Simulation summary

crystal  symmetry  system  method  ΔE$_{f}$ [eV]
Ni2Th7O12  P-3m1  neutral O vacancy, O-rich  r2SCAN  6.3
lithium bismuth sulfide LiBiS$_{2}$  Fdd2, No. 43  neutral Bi vacancy defect (Vac$_{Bi}$), Bi-rich  r2SCAN  2.4
Cu6 Ga4 La1 O24 Rh4 Y1  P2/m, No. 10  neutral Cu vacancy defect (Vac$_{Cu}$), Cu-rich  r2SCAN  3.3
strontium tin sulfide Sr$_{2}$SnS$_{3}$  P$\bar{3}$m1, No. 164  neutral S vacancy defect (Vac$_{S}$), S-rich  HSE06+D3  3.5
In2 Mn2 N8 Sc3 Ti4  P$\bar{3}$m1, No. 164  neutral In vacancy defect (Vac$_{In}$), In-rich  r2SCAN  0.2
Sc6GeSe5  C2/m  neutral Se vacancy, Se-rich  r2SCAN  4.3
ScAl2N3  Immm  neutral N vacancy, N-rich  r2SCAN  4.4
Be3 Cl1 Li4 O12 V3  P$\bar{4}$3n, No. 218  neutral O vacancy defect (Va$_{O}$), O-rich  r²SCANh  5.7
cadmium iodide Cd$_{3}$I$_{5}$  C2/m, No. 12  neutral Cd vacancy defect (Vac$_{Cd}$), Cd-rich  r²SCAN+rVV10  0.9
silver osmium oxide AgOsO$_{3}$  F$\bar{4}$3m, No. 216  neutral O vacancy defect (Vac$_{O}$), O-rich  r2SCAN  3.3
lithium aluminum titanium oxide LiAlTi$_{2}$O$_{6}$  R3, No. 146  neutral O vacancy defect (Vac$_{O}$), O-rich  r2SCAN  6.2
bismuth scandium sulfide BiScS$_{3}$  Pnma, No. 62  neutral S vacancy defect (Vac$_{S}$), S-rich  HSE06+D3  2.5
calcium copper vanadium oxide CaCu$_{5}$V$_{2}$O$_{12}$  C2, No. 5  neutral O vacancy defect (Va$_{O}$), O-rich  r2SCAN  0.9
Ba3BN3  P4/mmm  neutral N vacancy, N-rich  r2SCAN  1.7
lanthanum gold antimonide La$_{2}$AuSb$_{4}$  P$\bar{4}$m2, No. 115  neutral La vacancy defect (Vac$_{La}$), La-rich  PBEsol  4.9
lead hafnium zirconium oxide Pb$_{5}$Hf$_{4}$ZrO$_{15}$  R3m, No. 160  neutral O vacancy defect (Vac$_{O}$), O-rich  r2SCAN  5.5